Simulation summary

formula & symmetry & system & method & free path beyond which half of the heat is carried at 300 K by the Boltzmann equation in r2SCAN+U [nm] \\
\hline
BaCo2O4 & P21/m, monoclinic & temperature: 300 & r2SCAN+U & 29.8 \\